DFT results

compound & space group & case & functional & remark & result \\
\hline
pristine monoclinic HfO₂(001) & - & surface Hf atom (bonded to 5 O, and to N of the adsorbate; 0.8 Å below the adsorbate-free surface's top heavy atom) beside reacted SiH(NMe2)3 (split into C4H13N2Si (on Hf and O) and C2H6N (on Hf)), 0.95 nm⁻² coverage & r2SCAN ΔSCF on r2SCAN+rVV10 geometries & its lab check passed, but had no case like this; the surface is metastable, as it has a lower form; its calibration, in a metal, may not carry over; other products may be lower; less sure for a transition metal in a compound & BE(Hf 4f7/2) relative to E_vac of the surface prior to adsorption (single-line experimental calibration) 21.91 eV \\
zinc-blende SiC & - & hydrogen–phosphorus defect pair (Hᵢ–P_Si), 3C polytype, charge +1, spin 1/2, about C3v symmetry, nucleus: P with 1 H at 1.72 Å and 3 C at 1.77 Å, part of the defect and with the most spin & DD-PBE0 on HSE06 geometries & this charge is never the stable one & Voronoi spin population of the atom 0.354 electrons \\
amorphous InGaZnO_x (In/Ga/Zn molar ratio 3/1/1) & - & O atom (bonded to 2 In and 1 Ga; 2.77 Å from the defect) at interstitial H (charge -1; as H on metal; nearest metals Zn at 1.6 Å, Ga at 1.8 Å, In at 3.1 Å, In at 3.3 Å and In at 3.3 Å) & HSE06 on r2SCAN geometries & such values missed their lab check; a learned potential made the glass; usually not the lowest form at this charge & ¹⁷O NMR quadrupolar coupling parameter C_Q 5.01 MHz \\
hexagonal La2O3 & P-3m1 & Cu on La's site & DD-RSH-CAM & less sure for a partly filled d or f shell; r2SCAN misplaces the host's 4f levels; the host's gap may be too wide; this method missed its lab check & (+1/+3) level relative to the valence band maximum 1.46 eV; (+1/+3) level's depth below the conduction band minimum 4.77 eV; (-1/+1) level relative to the valence band maximum 2.18 eV; (-1/+1) level's depth below the conduction band minimum 4.05 eV; (-2/-1) level relative to the valence band maximum 4.07 eV; (-2/-1) level's depth below the conduction band minimum 2.16 eV \\
MgF₂(110) facet & - & reaction Mg(NMe3)* + 2 F* → Mg vacancy + MgF2(NMe3)(g) at a top Mg atom (originally bonded to 5 F), 1.58 nm² surface cell & HSE06-D3(BJ)//r2SCAN+rVV10 & not checked against measurements & energy change on desorption of the etch product 5.99 eV \\
α-cristobalite SiO2(101) with 4.9 single silanols per nm² & - & band of the Ti-O stretch of O bonded to Hf and Ti (one mode per cell) at the reacting site after the step Hf-O-H* + Ti(OMe)4 → Hf-O-Ti(OMe)3* + MeOH (earlier: HfCl4 binds at O-H and loses Cl as HCl, then H2O replaces the grafted group's Cl with OH, releasing HCl (three times)), 1.6 nm² cell & DFT-PBEsol & such values missed their lab check in r2SCAN+rVV10; the product may have lower forms; less sure, as it couples to atoms that were held & harmonic frequency ω 765 cm⁻¹ \\
Cr₃Si (amorphous) & - & melt-and-quench model, FM starting guess for the moments & DFT-PBEsol & from only one cell; a learned potential made the glass & mean magnitude of the local magnetic moments 0.01 Bohr magnetons; largest atomic moment (magnitude) 0.31 Bohr magnetons \\
N segregated at the Σ5 (210)[001] symmetric tilt grain boundary in fcc Au & - & one impurity atom per 0.76 nm² & DFT-PBEsol & only its sign in r2SCAN was checked against measurements & change in Griffith work of interfacial separation per solute atom (Rice-Wang, negative if embrittling), solute kept at the site where cleavage finds it -0.82 eV \\